First-principles data

With PET-OMAD-S (machine-learned potential), we obtain for cesium lead chloride (Cs4PbCl6) (R-3c, rhombohedral) a V/N of 37 A^3/atom.
Calculations on Fe5Co4Pd (P4/mmm) with DFT-PBEsol yield a V/N of 11 A^3/atom.
With DFT (r2SCAN), we obtain for Th3Tl5 (Cmcm) a V/N of 28 A^3/atom.
Calculations on NbNiSi4 (F222) (at 8 GPa) with DFT-PBE yield a V/N of 13 A^3/atom.
Calculations on mercury tin zinc oxide (HgSn2ZnO4) (P4mm, tetragonal) with rev-vdW-DF2 yield a V/N of 16 A^3/atom.
With DFT-PBE, we obtain for ε-FeSi (P2_13, cubic) (at 12 GPa) a V/N of 10 A^3/atom.
Calculations on strontium titanium manganese oxide (Sr2TiMnO6) (P4/mmm, tetragonal) (+1.2% uniaxial strain along [110]) with PET-OMat-S (machine-learned potential) (remark: not the ground state) yield a V/N of 12 A^3/atom.
With DFT-PBEsol, we obtain for gallium aluminum nitride (GaAlN2) (R3m, rhombohedral) (R3m order with 25% unlike pairs) a V/N of 11 A^3/atom.